Computed values

PBEsol run on cubic Cu (Fm-3m), Mg solute atom at the (111) surface, Mg_ad attached to the A step, unreconstructed (557) vicinal with 12.4 Å wide terraces, step coverage 1 Mg per 7.6 Å finished: height relative to the unrelaxed step edge = 0.05 Å, lateral distance from the unrelaxed step edge (positive towards the lower terrace) = 2.29 Å, shortest Mg-Cu interatomic distance = 2.58 Å
PBEsol run on cubic Ir (Fm-3m), Sn solute atom at the (111) surface, vicinal (332) face without reconstruction, 12.5 Å terraces separated by close-packed B ledges (triangular microfacets), one ledge-attached Sn adatom per 8.1 Å of ledge finished: height relative to the unrelaxed step edge = 0.06 Å, lateral distance from the unrelaxed step edge (positive towards the lower terrace) = 2.30 Å, shortest Sn-Ir interatomic distance = 2.74 Å